With rev-vdW-DF2, we obtain for ZrTeHI [R3m] a hole mass (harmonic mean over directions) of 0.638 m_e, a shear modulus (Hill average) of 21.21 GPa, a Young's modulus (Hill average) of 53.14 GPa, an elastic constant C11 of 119.9 GPa and an elastic constant C12 of 31.36 GPa.
Calculations on Ba3HfTiMnO9 [P3m1] with r²SCAN (remark: doubtful) yield a hole mass (harmonic mean over directions) of 1.223 m_e.